Calculated properties

formula	space group	case	experimental value	theory	remark	net magnetic moment [μB/atom]
Pb2MnV6O18	No. 146	-	-	PBE+U	-	0.18
Mn2P2O7 (dimanganese diphosphate)	No. 14	-	-	LDA	not the ground state	0.91
Ti2Si3C3Sn2	No. 156	on the lattice of Pb2Si3C3Sn2	-	LDA	-	0.15
NaTiO2	No. 166	-	-	PBEsol	-	0.14
low-temperature 4H-strontium manganese trioxide	-	-	-	r2SCAN	not the ground state	0.60
NiCoAl	No. 216	-2.25% biaxial strain in the (001) plane, other dimensions held	-	PBEsol	-	0.33
Cu5Co3	No. 187	-	-	r2SCAN	-	0.71
KLiVF6	No. 216	-	-	PBE	-	0.11
CrTi3ZrN5	I4mm	-	-	r2SCAN	-	0.25
Li3CoF6	No. 148	-	-	revPBE	-	0.40
L12 Pd3Fe	-	+2.4% biaxial strain in the (001) plane	unstrained Pd3Fe (Cu3Au type, Pm-3m): saturation moment per atom = 1.09 μB (0 K, ordered state)	LDA (VWN)	-	1.05
BaNiCu9P4	No. 12	-	-	PBE	-	0.00
Ni3TeO6	R3	-	-	HSEsol	not the ground state	0.60
ZrCr2MoN4	No. 156	P3m1 order with 12% unlike pairs	-	PBEsol	not the ground state; doubtful: a reported test of magnetic order or of stability may not show what is said of it	0.00
MgCuClBr3	-	sheet	-	WC	-	0.00
Sn2FeNbO6	No. 25	-0.8% uniaxial strain along [010]	-	rev-vdW-DF2	-	0.50